{"compound": "monoclinic hafnium oxide", "space_group": "P21/c, No. 14", "system": "Zr_Hf-V_O pair, charge +1, spin 1/2, on the O site with 3 Hf at a mean 2.08 Å, about C1 symmetry, nucleus: Hf with 6 O at 2.03 to 2.22 Å, 3.43 Å from the atom with the most spin", "method": "DD-PBE0 on HSE06 geometries", "remark": "the isotropic part lacks core polarization", "¹⁷⁷Hf isotropic hyperfine parameter a_iso [MHz]": 55.1, "dipolar ¹⁷⁷Hf hyperfine coupling constant T (A∥ = a_iso + 2T) [MHz]": 8.94}
{"compound": "initially clean ZrN(100) after adsorption of 7.2 F atoms per nm²", "system": "0.84 nm^2 surface supercell", "method": "r²SCAN+rVV10", "remark": "from a provisional projection", "initial-state average ICOHP of the back bonds to N left unbroken, for surface Zr that gains 1 added F neighbors [eV]": -3.69, "⟨ICOHP⟩ of intact Zr–N backbonds, after modification, surface Zr with 1 added F [eV]": -3.17}
{"compound": "silicon", "system": "Bi_Si-V_Si pair, charge +1, spin 1, about Cs symmetry, nucleus: Si with 4 Si at 2.36 to 2.37 Å, 3.83 Å from the atom with the most spin, mean of 2 alike", "method": "r²SCAN on HSE06 geometries", "remark": "the ground state is unsure; the isotropic part lacks core polarization", "²⁹Si Fermi contact term [MHz]": -12.1, "A_dip(²⁹Si) (A∥ = A_iso + 2A_dip) [MHz]": -2.07}
{"compound": "densified form of amorphous SiO2", "system": "reaction Si-O + HCl → Si-Cl + H-O of one molecule with one Si-O bond, representative scissile bond of 1.62 Å, attacked Si center 4-fold coordinated by O, departing O 2-fold by Si with a bond angle of 137°", "method": "r²SCAN+rVV10", "remark": "this method missed its lab check on reaction energies; the glass is a bond-switching model", "ΔrE relative to the infinitely separated molecule and glass, negative if exoergic [eV]": 1.91}
{"compound": "amorphous-phase LaAlO3", "system": "reaction Al-O + H2 → Al-H + H-O of one molecule with one Al-O bond, one scissile bond (1.78 Å, chosen for a low TS), attacked Al center bound to 4 O, leaving-group O to 3 Al and 1 La at 91°, 92° and 175° to the scissile bond", "method": "PBE0-D3(BJ) on r²SCAN+rVV10 geometries", "remark": "a learned potential made the glass", "computed Γ-point band gap of the cell before the molecule is introduced [eV]": 6.04, "computed Γ–Γ gap of the periodic cell at the reactant-complex geometry [eV]": 6.10}
{"compound": "thermal ALD of ZrSi2 on Si-terminated ZrSi2(021) (axes c < a < b) from ZrCl4, then Si2H6", "system": "doses: 10 Pa for 2 s then 100 Pa for 10 s, with 5 s purges", "method": "a mean-field microkinetic model on r²SCAN+rVV10//rev-vdW-DF2 (worse than guessing on published processes)", "remark": "this model missed its lab check; some by-products' volatility is assumed; no growth of ZrSi2; that may be false, as this functional puts deposition too far uphill", "net Si GPC at 400 °C [atoms/nm²]": 0.022, "net Zr GPC at 400 °C [atoms/nm²]": 0.011}
{"compound": "fluorinated wurtzite ZnO(0001), with 5.6 bridging F per nm²", "system": "recoil ejection of Zn from the surface, kick along the outward normal to the Zn atom, which has 3 Zn-O and 2 Zn-F bonds to the surface and lies 1.10 Å below the highest atom, 1.08 nm² cell at 0 K, one trajectory after a recoil of 5.727 eV, the departing fragment being the kicked atoms with any ligands that hung on them, less any that have broken away", "method": "r²SCAN molecular dynamics", "Δz_frag at t = 14.23 fs [Å]": 0.57, "Δz_frag at t = 26.84 fs [Å]": 1.01, "Δz_frag at t = 44.58 fs [Å]": 1.50, "Δz_frag at t = 71.58 fs [Å]": 2.00, "Δz_frag at t = 119.58 fs [Å]": 2.52, "Δz_frag at t = 173.58 fs [Å]": 3.02}
{"compound": "ordered ZnSe0.25S0.75", "space_group": "P-43m, No. 215", "system": "point defect Al_Zn, atomically ordered alloy, growth limit most favourable to defect formation, aluminum and zinc chemical potentials of -0.28 and 0 eV, respectively, measured from the elements", "method": "r²SCAN with HSE06 band edges + a hydrogenic model with r²SCAN's band mass", "remark": "not checked against measurements", "formation energy at the VBM for charge state 0 [eV]": 1.21}
{"compound": "monoclinic zirconia", "space_group": "P21/c, No. 14", "system": "Nb_Zr-H_i pair, charge -1, spin 1/2, about C1 symmetry, nucleus: O with 2 Zr at 2.03 to 2.14 Å and 1 Nb at 2.08 Å, 2.08 Å from the atom with the most spin", "method": "DD-PBE0 on HSE06 geometries", "isotropic part of the ¹⁷O hyperfine tensor [MHz]": 4.06, "¹⁷O dipolar hyperfine coupling T (A∥ = a_iso + 2T) [MHz]": -3.45, "¹⁷O nuclear quadrupole coupling e²Qq/h [MHz]": -1.11, "Voronoi spin population of the atom [electrons]": 0.037}
{"compound": "dissociation of adsorbed HCl into adsorbed Cl and H on Si-terminated PtSi(011) (lattice axes ordered b < a < c) precovered with 10.1 F per nm²", "system": "cell cross-section 1.58 nm^2", "method": "rev-vdW-DF2", "remark": "this method missed its lab check on clean surfaces' barriers; the layer has a lower arrangement that the search missed; the barrier may be far too high, as the path may not begin at the reactant's lowest pose; the surface itself rearranges; counts from the reactant's rearranged layer; the top may be too high, as its layer is in a higher form than the reactant's; may include a further rebuilding of the surface; the saddle is mainly another motion than the bond's breaking", "transition-state level on the energy profile, with the gas-phase reactant as zero [eV]": 0.42, "ETS(covered) − ETS(clean), both relative to the gas phase [eV]": 0.52}
{"compound": "β-Si3N4(0001) with 6.0 NH2 and 6.0 NH per nm²", "system": "reaction N-Ta(NH2)2(NMe2)2* + NH3 → N-Ta(NH2)3(NMe2)* + HNMe2 (co-reactant's ligand exchange; following N-H* + Ta(NMe2)5 → N-Ta(NMe2)4* + HNMe2 and then N-Ta(NMe2)4* + NH3 → N-Ta(NH2)(NMe2)3* + HNMe2 and then N-Ta(NH2)(NMe2)3* + NH3 → N-Ta(NH2)2(NMe2)2* + HNMe2; the grafted Ta is bonded to one NH of the surface), 1.50 nm² cell", "method": "transition-state theory on r²SCAN+rVV10", "remark": "this method missed its lab check on barriers", "log10(r/s⁻¹) per free site from the gas at 1 Torr and 100 °C": -2.8, "log10(r/s⁻¹) per free site from the gas at 1 Torr and 200 °C": -1.8, "log10(r/s⁻¹) per free site from the gas at 1 Torr and 300 °C": -1.2, "log10(r/s⁻¹) per free site from the gas at 1 Torr and 400 °C": -0.7, "log10 surface reaction rate constant (s⁻¹, from the adsorbed state, 100 °C)": 1.7, "log10 surface reaction rate constant (s⁻¹, from the adsorbed state, 200 °C)": 3.8}
{"compound": "elementary step CH2CH* + * → CH2* + CH* on Al-terminated NiAl(100)", "method": "r²SCAN+rVV10//rev-vdW-DF2", "remark": "the same calculation in rev-vdW-DF2 missed its lab check; only an estimate, as no saddle converged", "activation energy from the adsorbed reactant [eV]": 1.47}